Calculated properties

* Ti2ZrS2Se4 in No. 156: DFT (LDA) computed E_gap 0.00 eV
* Be2Cd3SSe4 in I-4m2, -3% biaxial strain in the (001) plane: OFR2 computed E_gap 1.05 eV